We ran MACE-MPA-0 (machine-learned potential) on Ni3Sn2 in Pnma and found that its average volume per atom is 15 Å3/atom.
When a neutral germanium-on-silicon antisite (GeSi) in HfGeSi4N8 in I-4, No. 82 (28-atom cell, from the pure elements) is calculated with PET-OMat-S (machine-learned potential), the energy of formation is 2.4 eV.
When a film, in (001) orientation, of ScS (about 8 Å thick) is calculated with LDA, the calculated bandgap is 0.0 eV.
We ran PBEsol on an antimony-on-silicon substitution (SbSi) (next to 2 Ge, 1 Ir and 5 Ni) in IrNi3GeSi3 in Pm, No. 6 (16.7% Sb) and found that its unit-cell edge length a is 5.302 Å, its cell length b is 3.464 Å, its unit cell dimension c is 5.838 Å, its average distance from the dopant site to its 8 nearest neighbors is 2.623 Å and its relative change in mean atomic volume is 4.770 %.